Ba3B2Hf3O12 [P-62m, #189]
functional: r2SCAN+D3(BJ)-ATM
static dielectric constant κ: 19

SnCdLi2S4 [I-42m, #121], under biaxial strain of +3% in the (001) plane, other dimensions fixed
functional: DFT (PBEsol)
static dielectric constant κ: 9

Al6InP7 [R3m, #160]
functional: DFT (PBEsol)
static dielectric constant κ: 11

V2O5 [Fdd2]
functional: DFT (r2SCAN)
static dielectric constant κ: 6
measured: V2O5 (Pmmn): static permittivity 13.84

TlKS5 [Cm, #8]
functional: DFT (PBEsol)
static dielectric constant κ: 11

SnBe2SiP4 [I-4, #82]
functional: DFT (PBEsol)
remark: doubtful
static dielectric constant κ: 12

CdCN2 [I-4m2]
functional: DFT (PBEsol)
static dielectric constant κ: 7

Cd2CaCs2Se4 [C2/m, #12], under biaxial strain of -3% in the (010) plane, other dimensions fixed
functional: DFT (r2SCAN)
static dielectric constant κ: 10

SbScO3 [R3m, #160]
functional: DFT (r2SCAN)
static dielectric constant κ: 12

TaNaLi2S4 [P-42m, #111], biaxially strained by +4.5% in the (001) plane
functional: r2SCAN+D3(BJ)
static dielectric constant κ: 4

BaCdPH [P63mc]
functional: DFT (PBEsol)
static dielectric constant κ: 14

Ga2Li2S3Se [C2, #5], +6.75% shear deformation between [001] and [010]
functional: DFT (PBEsol)
static dielectric constant κ: 8